crystal, case, functional, remark, result
"HfO2(001) (monoclinic, clean surface)", "surface Hf atom (bonded to 4 O, and to 2 O of the adsorbate; 0.8 Å below the adsorbate-free surface's top heavy atom) beside reacted acetylacetone (enol) (split into C5H7O2 (on Hf) and H (on O)), surface coverage 0.95 nm⁻²", HSE06 ΔSCF on r²SCAN+rVV10 geometries, "its lab check passed, but had no case like this; the surface is metastable, as it has a lower form; other products may be lower; less sure for a transition metal in a compound", core-level Hf 4f7/2 binding-energy shift (relative to the substrate's own line) 0.00 eV
"InGaZnO4 (amorphous, low density, 4.75 g/cm³)", "O atom (bonded to 2 Ga and 1 Zn; 3.07 Å from the defect) at an O vacancy (charge +2; the missing O was bonded to 2 In and 1 Ga; nearest metals In at 2.1 Å, In at 2.3 Å, Ga at 2.7 Å, Ga at 3.3 Å and Ga at 3.9 Å)", LAK on r²SCAN geometries, such values missed their lab check; a learned potential made the glass, quadrupole coupling C_Q of ¹⁷O 4.30 MHz
amorphous Si3N4 bearing 4.3 NH2 and 4.3 NH nm⁻² compared with amorphous SiO2 bearing 4.1 OH nm⁻², "initial uptake of MoCl5 after the inhibitor (dimethylamino)trimethylsilane (100 Pa; a full layer wherever it stays), under 10 Pa of precursor", transition-state theory on optB88-vdW//r²SCAN+rVV10 (no better than guessing on published processes), "r2SCAN+rVV10 missed its lab check on sticking probabilities; first steps on ideal surfaces, not a film's selectivity; one patch of a glass that a learned potential made; the slab has a lower form; this approach missed its lab check on selectivity", log10 of the uptake rate on Si3N4 over that on SiO2 (250 °C) 13.7
surface step SiN(ads) → N(ads) + Si(ads) on CoSi2(111) with Si termination, -, rev-vdW-DF2, not checked against measurements; the surface itself rearranges, reaction energy (each species adsorbed separately) 0.84 eV